DFT results

Calculations on the (100) surface of ZrCuSi2 in P4/nmm (7.4 Å film) with GGA-PBE yield an electronic density of states near the Fermi level (within about 0.2 eV) of 0.543 states/eV per atom.
Calculations on a film, in (001) orientation, of ordered NiGe₀.₅Si₀.₅ (thickness: approx. 12 Å, indexing: ordered cell, substitution: Hf for outermost Ge) with r²SCAN yield an electronic density of states near the Fermi level (within about 0.2 eV) of 0.467 states/eV per atom.
With GGA-PBE, we obtain for the (001) tetragonal CoMnLi₂As₂ surface in P-4m2, #115 (film thickness 6.2 Å) (remark: doubtful) an average nearest-neighbour interatomic distance of 2.527 Å, a film thickness measured between the outermost atomic centers of 3.980 Å and a separation of the closest pair of atoms of 2.417 Å.
With r2SCAN+D3(BJ), we obtain for a neutral Nb vacancy in NbWSSe3 in P3m1 (24-atom cell, from the pure elements) a formation energy E_f of 5.03 eV.
With GGA-PBEsol, we obtain for the (11-20) surface of AlGaN2 in P3m1 (6.3 Å film) a CBM depth below vacuum of 3.65 eV.
With optB86b-vdW, we obtain for orthorhombic Mo₂Ta in Fmmm, #69 an electronic density of states near the Fermi level (within about 0.2 eV) of 0.510 states/eV per atom and a mean magnitude of the group velocity on the Fermi surface of 7.797 10⁵ m/s.
With GGA-PBEsol, we obtain for the (100) R-Nb₂O₅ surface in C2/m, #12 (film thickness 6.5 Å) a CBM depth below vacuum of 3.84 eV. In the lab, Nb2O5 (phase not stated) shows an electron affinity of 4.25 eV (from conduction band minimum versus vacuum).
With GGA-PBE, we obtain for tetragonal ordered In₀.₇₅Ga₀.₂₅Te in I422, #97 a theoretical density of 5.930 g/cc, an average nearest-neighbour interatomic distance of 3.040 Å, an a of 8.483 Å, a length of lattice vector c of 7.196 Å, an average distance from In to its 4 nearest neighbors of 3.101 Å and an average distance from Ga to its 4 nearest neighbors of 3.582 Å.